Compound; System; Theory; Remark; Electronic energy of the intermediate relative to the separated reactants (adduct) [kJ/mol]; Electronic energy of the product complex relative to the separated reactants [kJ/mol]
reaction SiH2(SiH3)-SiH3 + F⁻ (Si-Si cleavage, aqueous, Si cluster model); 1 M etchant, no further explicit water, associative path; ωB97M-V/SMD//B3LYP-D4; "this method missed its lab check; with so few waters the separated reactants lie too high, so the etchant seems too reactive"; -51.2; -7.2